Computed values

MnCaOS (Cmc2<sub>1</sub>)
functional: PET-OMat-S (machine-learned potential)
remark: not the ground state
softest optical mode frequency at q = 0 (negative if unstable): 80.64 cm-1